| Compound | Space group | Functional | Result |
|---|---|---|---|
| monoclinic Y₆C₂N | No. 12 | SevenNet-l3i5 (machine-learned potential) | Hill shear modulus 30.18 GPa; Hill-averaged Young's modulus 79.58 GPa; Hill-averaged Poisson ratio 0.318; polycrystalline P-wave velocity 4.914 km s⁻¹; transverse acoustic velocity v_T in polycrystalline form 2.537 km s⁻¹; θ_D from the mean sound velocity 299.6 K |
| orthorhombic ordered Cd₀.₈₇₅Hg₀.₁₂₅Se₀.₁₂₅Te₀.₈₇₅ | No. 25 | Stillinger-Weber (force field) | Hill shear modulus 19.91 GPa; Hill-averaged Young's modulus 51.84 GPa; Hill-averaged Poisson ratio 0.302; polycrystalline P-wave velocity 3.383 km s⁻¹; transverse acoustic velocity v_T in polycrystalline form 1.802 km s⁻¹; θ_D from the mean sound velocity 186.5 K |
| tetragonal FePt₆Au intermetallic | No. 139 | EAM (force field) | Hill shear modulus 68.09 GPa; Hill-averaged Young's modulus 188.7 GPa; highest Γ-point phonon frequency of the simulation cell 191.5 1/cm; Hill-averaged Poisson ratio 0.386; polycrystalline P-wave velocity 4.265 km s⁻¹; transverse acoustic velocity v_T in polycrystalline form 1.839 km s⁻¹ |
| orthorhombic CaMg₂Pt intermetallic | No. 63 | SevenNet-l3i5 (machine-learned potential) | Hill shear modulus 16.14 GPa; Hill-averaged Young's modulus 43.10 GPa; Hill-averaged Poisson ratio 0.335; polycrystalline P-wave velocity 3.566 km s⁻¹; transverse acoustic velocity v_T in polycrystalline form 1.775 km s⁻¹; θ_D from the mean sound velocity 208.5 K |
| monoclinic Fe₃Pt intermetallic | No. 10 | PET-OMat-S (machine-learned potential) | Hill shear modulus 60.54 GPa; Hill-averaged Young's modulus 162.1 GPa; Hill-averaged Poisson ratio 0.339; polycrystalline P-wave velocity 4.632 km s⁻¹; transverse acoustic velocity v_T in polycrystalline form 2.288 km s⁻¹; θ_D from the mean sound velocity 325.1 K |
| orthorhombic RbNa₂Bi intermetallic | No. 59 | WC | Hill shear modulus 6.74 GPa; Hill-averaged Young's modulus 17.01 GPa; ΔE relative to Fm3̄m 9.07 meV per atom; Hill-averaged Poisson ratio 0.261; polycrystalline P-wave velocity 2.356 km s⁻¹; transverse acoustic velocity v_T in polycrystalline form 1.340 km s⁻¹ |
| orthorhombic ordered Mg₀.₅Zn₀.₅Se₀.₅Te₀.₅ | No. 25 | DFT-PBEsol | Hill shear modulus 17.81 GPa; Hill-averaged Young's modulus 47.57 GPa; Hill-averaged Poisson ratio 0.336; polycrystalline P-wave velocity 3.998 km s⁻¹; transverse acoustic velocity v_T in polycrystalline form 1.988 km s⁻¹ |
| monoclinic WMo₂O₈ (tungsten molybdenum oxide) | No. 12 | MACE-MPA-0 (machine-learned potential) | Hill shear modulus 17.77 GPa; Hill-averaged Young's modulus 44.80 GPa; Hill-averaged Poisson ratio 0.260; polycrystalline P-wave velocity 3.582 km s⁻¹; transverse acoustic velocity v_T in polycrystalline form 2.039 km s⁻¹; θ_D from the mean sound velocity 258.5 K |